Relaxed structures from a DFT study of Ni on Ga's site at the As core of the 30° Shockley partial in GaAs (F-43m)

They can include metastable forms and reference structures, such as a clean host or a free molecule. Learned potentials proposed many of the starting structures, and made any amorphous part.

The defect in the dipole's cell (As288Ga287Ni, net moment 1 μB), relaxed in r2SCAN:
576
Lattice="21.4436 -19.6645 0.9696 20.3312 19.6645 -0.8532 0 0 16.0337" pbc="T T T"
As 12.494 9.411 -0.367
Ga 28.724 10.232 -0.284
As 17.189 6.13 -0.189
As 24.149 6.123 -0.154
Ga 19.509 6.939 -0.155
Ga 26.455 6.939 -0.206
As 19.487 9.394 -0.168
As 26.427 9.391 -0.21
Ga 14.827 10.214 -0.238
Ga 21.803 10.207 -0.16
As 14.856 12.677 -0.209
Ga 24.119 13.481 -0.15
Ga 17.245 3.676 -0.122
Ga 24.213 3.669 -0.099
As 21.808 12.663 -0.124
Ga 17.188 13.487 -0.136
As 24.147 15.935 -0.075
Ga 22.018 0.397 0.046
As 17.255 15.945 -0.048
Ga 19.587 16.778 -0.022
Ga 15.15 0.397 0.068
As 17.556 -3.683 0.22
Ga 26.861 -2.858 0.236
Ga 12.973 -2.837 0.322
As 12.88 -0.374 0.28
As 31.643 -3.584 0.393
Ga 10.732 -6.282 0.481
Ga 31.624 -6.067 0.492
As 10.763 -3.875 0.492
As 8.396 -6.999 0.599
Ga 6.114 -2.895 0.721
Ga 33.999 -2.808 0.858
As 6.174 -0.427 0.865
Ga 3.932 0.442 0.973
As 41.23 -0.422 1.1
Ga 38.94 0.413 1.163
As 4.227 2.886 1.201
As 34.164 -0.366 1.283
Ga 6.592 3.682 1.263
As 6.642 6.143 1.365
Ga 34.49 3.748 1.507
As 34.528 6.191 1.54
Ga 8.988 6.928 1.548
As 11.384 2.727 1.594
Ga 11.328 10.254 1.612
As 32.191 2.994 1.676
As 13.674 6.113 1.71
Ga 29.907 6.998 1.674
As 29.891 9.437 1.696
As 9.726 -0.538 1.794
Ga 13.68 3.64 1.77
Ga 27.677 3.679 1.85
As 27.62 6.135 1.79
Ga 16.002 6.932 1.798
As 15.995 9.395 1.779
As 22.962 9.391 1.84
Ga 18.32 10.208 1.833
Ga 25.273 10.209 1.803
As 25.272 12.662 1.835
As 18.422 2.853 1.905
As 25.379 2.855 1.909
Ga 20.734 3.667 1.917
As 20.675 6.122 1.857
Ga 22.988 6.936 1.85
As 18.339 12.668 1.871
Ga 20.66 13.486 1.89
As 23.215 -0.42 2.048
As 30.043 -0.408 1.953
Ga 25.516 0.402 2.008
As 20.715 15.944 1.975
Ga 23.033 16.775 1.957
As 16.261 -0.415 2.118
Ga 18.557 0.403 2.071
As 18.733 -16.788 2.21
Ga 21.046 -15.957 2.175
As 21.041 -3.685 2.194
Ga 16.396 -2.866 2.225
Ga 23.353 -2.872 2.193
Ni 11.775 0.48 2.19
As 21.11 -13.502 2.254
Ga 16.5 -12.667 2.315
Ga 23.432 -12.685 2.261
As 16.504 -10.218 2.34
As 23.453 -10.227 2.291
Ga 18.813 -9.404 2.295
Ga 25.778 -9.415 2.332
As 18.789 -6.952 2.28
As 25.769 -6.957 2.307
Ga 21.101 -6.138 2.261
As 14.105 -3.695 2.323
As 28.052 -3.679 2.284
Ga 30.373 -2.821 2.32
Ga 14.155 -6.145 2.36
Ga 28.094 -6.135 2.377
Ga 9.58 -2.933 2.412
Ga 32.17 0.654 2.38
As 30.45 -10.257 2.479
Ga 11.876 -9.435 2.471
As 11.862 -6.994 2.502
As 32.793 -6.933 2.532
Ga 7.246 -6.181 2.617
As 7.276 -3.734 2.671
Ga 7.573 0.396 2.739
Ga 35.135 -6.15 2.753
As 35.192 -3.691 2.842
Ga 37.548 -2.89 2.934
As 2.843 -0.424 2.974
Ga 0.559 0.421 3.036
As 37.793 -0.435 3.148
Ga 35.508 0.367 3.249
As 7.799 2.822 3.253
As 35.618 2.857 3.463
Ga 10.19 3.55 3.546
As 10.169 6.053 3.576
Ga 33.379 6.991 3.564
As 12.493 9.403 3.642
Ga 31.083 3.847 3.691
As 31.05 6.262 3.681
Ga 12.488 6.924 3.687
Ga 28.735 10.226 3.72
As 14.897 2.83 3.82
As 28.84 2.861 3.842
As 17.178 6.115 3.818
Ga 26.461 6.948 3.799
As 19.485 9.39 3.839
As 26.43 9.399 3.797
Ga 14.823 10.216 3.77
Ga 21.803 10.208 3.847
As 14.846 12.682 3.802
As 21.911 2.852 3.931
Ga 17.221 3.654 3.883
Ga 24.214 3.669 3.907
As 24.155 6.124 3.852
Ga 19.5 6.931 3.853
As 21.818 12.667 3.882
Ga 17.178 13.487 3.877
Ga 24.133 13.49 3.855
As 24.19 15.949 3.929
Ga 22.053 0.4 4.042
Ga 28.912 0.38 3.979
As 17.236 15.945 3.972
Ga 19.565 16.775 3.991
As 12.679 -0.488 4.148
As 19.759 -0.419 4.064
As 26.626 -0.422 4.056
Ga 14.993 0.375 4.083
As 22.189 -16.782 4.173
Ga 17.58 -15.962 4.231
Ga 24.521 -15.954 4.182
As 17.574 -3.69 4.224
As 24.53 -3.691 4.221
Ga 19.874 -2.87 4.189
As 17.642 -13.504 4.303
As 24.589 -13.498 4.268
Ga 19.953 -12.683 4.266
Ga 26.924 -12.687 4.328
As 19.967 -10.226 4.296
As 26.953 -10.224 4.35
Ga 22.285 -9.411 4.291
As 15.326 -6.962 4.348
As 22.267 -6.955 4.274
Ga 17.63 -6.14 4.287
Ga 24.587 -6.145 4.296
Ga 12.958 -2.889 4.347
Ga 26.848 -2.867 4.253
As 13.05 -10.238 4.442
Ga 15.35 -9.409 4.356
As 29.299 -6.933 4.407
As 31.66 -3.583 4.398
Ga 29.288 -9.408 4.456
Ga 10.671 -6.132 4.492
Ga 31.63 -6.067 4.498
As 10.641 -3.66 4.502
As 8.385 -6.991 4.606
Ga 6.181 -2.893 4.719
As 6.433 -0.431 4.805
Ga 34.04 -2.846 4.852
Ga 4.107 0.417 4.935
Ga 32.254 0.649 4.863
As 41.158 -0.424 5.128
Ga 38.87 0.416 5.204
As 4.255 2.874 5.199
As 34.38 -0.432 5.279
Ga 6.609 3.673 5.251
As 6.651 6.136 5.361
Ga 34.511 3.754 5.486
As 34.536 6.194 5.548
Ga 8.995 6.916 5.543
As 32.228 2.975 5.64
Ga 11.328 10.252 5.619
As 11.382 2.756 5.685
As 13.671 6.103 5.723
Ga 29.901 7.005 5.712
As 29.888 9.442 5.716
Ga 13.708 3.633 5.794
Ga 27.668 3.683 5.828
As 27.615 6.138 5.798
Ga 16 6.928 5.806
As 15.994 9.391 5.784
As 22.957 9.385 5.847
Ga 18.32 10.204 5.84
Ga 25.267 10.197 5.813
As 25.258 12.647 5.849
As 30.241 -0.352 5.948
As 18.424 2.852 5.906
As 25.372 2.855 5.918
Ga 20.736 3.665 5.922
As 20.674 6.12 5.863
Ga 22.987 6.932 5.855
As 18.343 12.663 5.874
Ga 20.663 13.486 5.893
Ga 23.04 16.782 5.948
Ga 18.578 0.401 6.04
Ga 25.479 0.401 6.047
As 20.722 15.943 5.972
As 16.288 -0.425 6.056
As 23.189 -0.423 6.075
As 18.718 -16.785 6.223
Ga 21.036 -15.955 6.187
As 21.038 -3.687 6.208
Ga 16.41 -2.874 6.221
Ga 23.349 -2.874 6.205
Ga 11.659 0.342 6.242
As 21.105 -13.499 6.264
Ga 16.505 -12.665 6.322
Ga 23.426 -12.677 6.271
As 23.453 -10.22 6.299
Ga 18.813 -9.404 6.307
Ga 25.78 -9.407 6.342
As 18.788 -6.952 6.294
As 25.777 -6.947 6.315
Ga 21.099 -6.139 6.273
As 14.129 -3.731 6.316
As 28.075 -3.659 6.288
Ga 30.401 -2.785 6.318
As 16.505 -10.216 6.354
Ga 11.876 -9.442 6.447
As 11.865 -7.003 6.442
Ga 14.166 -6.173 6.364
Ga 28.106 -6.122 6.383
As 30.454 -10.266 6.482
As 32.79 -6.934 6.543
Ga 7.229 -6.21 6.635
Ga 9.531 -3.007 6.625
As 7.229 -3.771 6.716
Ga 35.129 -6.15 6.773
As 35.176 -3.689 6.877
As 2.879 -0.415 6.911
Ga 7.363 0.426 6.941
Ga 37.527 -2.879 6.955
Ga 0.589 0.421 6.991
As 37.709 -0.418 7.204
As 9.532 -0.614 7.257
Ga 35.412 0.443 7.338
As 7.762 2.849 7.282
As 35.601 2.902 7.484
Ga 10.158 3.587 7.604
As 10.156 6.072 7.592
Ga 33.372 6.995 7.572
As 12.493 9.404 7.65
Ga 31.085 3.728 7.677
As 31.069 6.181 7.68
Ga 12.487 6.927 7.697
Ga 28.722 10.225 7.732
As 14.94 2.845 7.839
As 28.812 2.885 7.84
As 17.189 6.129 7.826
Ga 26.454 6.936 7.811
As 19.486 9.393 7.849
As 26.425 9.388 7.807
Ga 14.827 10.212 7.778
As 14.856 12.675 7.807
Ga 28.998 0.44 7.913
As 21.906 2.85 7.941
Ga 17.25 3.675 7.892
Ga 24.211 3.668 7.917
As 24.147 6.121 7.862
Ga 19.509 6.938 7.861
Ga 21.802 10.206 7.856
As 21.806 12.662 7.892
Ga 17.187 13.486 7.88
Ga 24.116 13.478 7.865
As 24.141 15.933 7.941
As 26.697 -0.409 8.033
As 17.254 15.944 7.968
Ga 19.586 16.778 7.994
As 19.718 -0.417 8.082
Ga 15.211 0.405 8.072
Ga 22.019 0.397 8.061
As 22.196 -16.783 8.172
Ga 17.579 -15.957 8.248
Ga 24.528 -15.956 8.178
As 17.563 -3.687 8.238
As 24.54 -3.683 8.227
Ga 19.865 -2.868 8.201
As 12.968 -0.462 8.174
As 17.64 -13.499 8.315
As 24.592 -13.5 8.267
Ga 19.952 -12.681 8.277
Ga 26.928 -12.696 8.329
As 19.97 -10.225 8.306
Ga 22.287 -9.408 8.301
As 22.272 -6.953 8.282
Ga 17.62 -6.14 8.298
Ga 24.593 -6.139 8.303
Ga 12.993 -2.919 8.323
Ga 26.86 -2.858 8.253
As 26.954 -10.231 8.355
Ga 15.34 -9.415 8.371
As 15.316 -6.967 8.369
As 29.296 -6.939 8.414
As 31.643 -3.586 8.41
As 13.029 -10.221 8.452
Ga 29.288 -9.415 8.46
Ga 10.733 -6.303 8.493
Ga 31.624 -6.069 8.509
As 10.759 -3.896 8.5
As 8.393 -7.006 8.614
Ga 6.106 -2.9 8.736
Ga 34 -2.809 8.875
As 6.147 -0.426 8.874
Ga 3.91 0.442 8.982
As 41.228 -0.423 9.115
Ga 38.939 0.412 9.178
As 4.224 2.885 9.218
As 34.165 -0.366 9.3
Ga 6.59 3.684 9.278
As 6.639 6.143 9.381
Ga 34.489 3.748 9.524
As 34.527 6.191 9.558
Ga 8.987 6.924 9.562
Ga 11.329 10.252 9.628
As 11.424 2.805 9.687
As 32.19 2.994 9.693
As 13.686 6.127 9.73
Ga 29.907 6.997 9.691
As 29.891 9.436 9.713
As 9.586 -0.624 9.786
Ga 13.74 3.667 9.804
As 27.62 6.134 9.807
Ga 16.012 6.941 9.816
As 15.999 9.4 9.796
Ga 25.269 10.202 9.82
As 18.427 2.855 9.922
As 25.378 2.855 9.925
Ga 20.738 3.668 9.934
Ga 27.676 3.678 9.867
As 20.675 6.122 9.874
Ga 22.987 6.935 9.867
As 22.959 9.389 9.856
Ga 18.323 10.211 9.85
As 18.34 12.669 9.888
As 25.264 12.654 9.851
Ga 20.66 13.487 9.907
As 30.043 -0.408 9.97
Ga 25.514 0.402 10.026
As 20.713 15.944 9.992
Ga 23.03 16.775 9.973
As 16.276 -0.416 10.136
As 23.213 -0.42 10.066
Ga 11.768 0.394 10.106
Ga 18.571 0.405 10.089
As 18.732 -16.788 10.227
Ga 21.045 -15.957 10.191
As 21.043 -3.685 10.213
Ga 16.408 -2.868 10.242
Ga 23.355 -2.871 10.211
As 21.109 -13.502 10.27
Ga 16.5 -12.668 10.336
Ga 23.43 -12.684 10.277
As 23.452 -10.227 10.307
Ga 18.813 -9.405 10.314
Ga 25.777 -9.414 10.347
As 18.79 -6.952 10.3
As 25.769 -6.956 10.322
Ga 21.102 -6.138 10.279
As 14.116 -3.704 10.344
As 28.052 -3.678 10.299
Ga 30.373 -2.821 10.336
As 16.503 -10.218 10.364
Ga 14.157 -6.156 10.382
Ga 28.094 -6.135 10.391
Ga 9.563 -3.01 10.433
Ga 32.17 0.654 10.397
As 30.451 -10.26 10.493
Ga 11.877 -9.438 10.489
As 11.862 -6.997 10.52
As 32.794 -6.934 10.548
Ga 7.236 -6.199 10.634
As 7.254 -3.755 10.688
Ga 35.135 -6.151 10.77
Ga 7.5 0.413 10.764
As 35.192 -3.692 10.858
Ga 37.548 -2.89 10.951
As 2.838 -0.424 10.992
Ga 0.555 0.421 11.053
As 37.794 -0.436 11.166
Ga 35.51 0.367 11.267
As 7.799 2.829 11.272
As 35.618 2.856 11.48
Ga 10.178 3.583 11.619
As 10.162 6.072 11.6
Ga 33.379 6.992 11.583
Ga 31.083 3.847 11.708
As 31.05 6.262 11.699
Ga 12.491 6.929 11.709
As 12.494 9.406 11.66
Ga 28.737 10.227 11.738
As 17.186 6.124 11.837
Ga 26.462 6.949 11.817
As 26.432 9.4 11.814
Ga 14.825 10.219 11.788
As 14.847 12.684 11.819
As 14.921 2.853 11.856
As 21.913 2.853 11.948
As 28.84 2.861 11.859
Ga 17.244 3.668 11.907
Ga 24.215 3.67 11.924
As 24.156 6.125 11.869
Ga 19.506 6.936 11.871
As 19.488 9.394 11.857
Ga 21.805 10.21 11.865
As 21.818 12.668 11.899
Ga 17.179 13.488 11.894
Ga 24.133 13.488 11.873
As 24.186 15.948 11.946
Ga 28.912 0.38 11.995
As 17.237 15.946 11.989
Ga 19.566 16.775 12.009
As 19.757 -0.417 12.089
As 26.626 -0.422 12.073
Ga 15.049 0.406 12.109
Ga 22.052 0.401 12.063
As 22.186 -16.782 12.189
Ga 17.58 -15.964 12.249
Ga 24.517 -15.952 12.198
As 17.575 -3.688 12.245
As 24.531 -3.691 12.238
Ga 19.875 -2.868 12.208
As 12.729 -0.426 12.236
As 17.643 -13.505 12.321
As 24.587 -13.497 12.284
Ga 19.953 -12.683 12.283
Ga 26.92 -12.684 12.344
As 19.968 -10.227 12.314
Ga 22.285 -9.411 12.309
As 22.268 -6.956 12.291
Ga 17.63 -6.139 12.305
Ga 24.588 -6.145 12.313
Ga 12.942 -2.874 12.336
Ga 26.849 -2.867 12.27
As 26.952 -10.222 12.364
Ga 15.348 -9.404 12.379
As 15.324 -6.954 12.376
As 29.299 -6.93 12.42
As 31.66 -3.582 12.415
As 13.049 -10.237 12.462
Ga 29.286 -9.403 12.468
Ga 10.673 -6.133 12.512
Ga 31.63 -6.066 12.514
As 10.638 -3.657 12.528
As 8.386 -6.991 12.623
Ga 6.177 -2.899 12.741
As 6.422 -0.436 12.836
Ga 34.041 -2.845 12.869
Ga 32.255 0.649 12.88
Ga 4.1 0.417 12.955
As 41.161 -0.424 13.148
Ga 38.872 0.415 13.223
As 4.25 2.875 13.215
As 34.38 -0.432 13.296
Ga 6.6 3.677 13.275
As 6.648 6.141 13.376
Ga 34.511 3.753 13.503
As 34.536 6.194 13.566
Ga 8.986 6.941 13.56
Ga 11.328 10.257 13.636
As 11.377 2.788 13.721
As 32.228 2.975 13.657
As 13.673 6.113 13.743
Ga 29.902 7.008 13.729
As 29.89 9.446 13.734
Ga 13.711 3.646 13.827
Ga 27.668 3.684 13.845
As 27.616 6.14 13.816
Ga 16.003 6.933 13.825
As 15.996 9.395 13.802
Ga 25.269 10.2 13.83
As 18.431 2.856 13.93
As 25.373 2.856 13.935
Ga 20.741 3.668 13.941
As 20.677 6.122 13.882
Ga 22.989 6.934 13.872
As 22.959 9.388 13.865
Ga 18.322 10.207 13.857
As 25.261 12.65 13.866
As 18.344 12.666 13.892
Ga 20.665 13.487 13.911
As 30.242 -0.351 13.965
As 20.724 15.945 13.99
Ga 23.042 16.782 13.968
As 16.279 -0.419 14.094
As 23.189 -0.423 14.093
Ga 18.573 0.406 14.068
Ga 25.479 0.401 14.064
As 18.719 -16.786 14.24
Ga 21.036 -15.955 14.204
As 21.039 -3.686 14.227
Ga 16.401 -2.869 14.236
Ga 23.349 -2.873 14.223
As 21.106 -13.5 14.281
Ga 16.506 -12.665 14.34
Ga 23.427 -12.677 14.288
As 23.454 -10.221 14.316
Ga 18.814 -9.403 14.324
As 18.788 -6.951 14.312
As 25.777 -6.947 14.331
Ga 21.1 -6.139 14.29
As 14.105 -3.682 14.336
As 28.076 -3.659 14.305
Ga 30.401 -2.785 14.335
Ga 11.643 0.391 14.332
As 16.506 -10.215 14.372
Ga 25.781 -9.407 14.359
Ga 14.155 -6.138 14.382
Ga 28.106 -6.121 14.399
As 30.449 -10.249 14.496
Ga 11.877 -9.435 14.466
As 11.863 -6.993 14.465
As 32.79 -6.93 14.559
Ga 7.232 -6.206 14.653
As 7.234 -3.768 14.734
Ga 9.531 -2.984 14.657
Ga 35.13 -6.148 14.79
As 35.177 -3.687 14.895
As 2.887 -0.416 14.937
Ga 37.528 -2.878 14.972
Ga 0.595 0.421 15.013
Ga 7.373 0.436 14.963
As 37.71 -0.418 15.221
As 9.533 -0.598 15.278
As 7.763 2.862 15.294
Ga 35.413 0.443 15.355
As 35.601 2.902 15.5
Ga 10.154 3.63 15.642
As 10.148 6.104 15.599
Ga 33.372 6.997 15.588
Ga 31.085 3.729 15.694
As 31.07 6.182 15.697
Ga 12.484 6.935 15.717
Ga 28.998 0.44 15.929
As 14.938 2.847 15.86
As 28.813 2.885 15.857
As 26.698 -0.41 16.05
As 21.908 2.851 15.96
As 19.716 -0.416 16.103
As 22.197 -16.783 16.189
Ga 24.527 -15.956 16.197
As 24.541 -3.684 16.244
Ga 19.86 -2.868 16.216
Ga 17.58 -15.958 16.264
As 17.641 -13.5 16.331
As 24.592 -13.5 16.285
Ga 19.953 -12.681 16.294
Ga 26.929 -12.696 16.348
As 19.972 -10.225 16.322
Ga 22.288 -9.409 16.318
As 22.273 -6.953 16.299
Ga 17.618 -6.135 16.313
Ga 24.594 -6.139 16.32
As 26.954 -10.23 16.373
Ga 15.338 -9.406 16.383
As 15.311 -6.955 16.379
As 29.295 -6.935 16.433
As 13.029 -10.218 16.469
Ga 29.286 -9.41 16.479
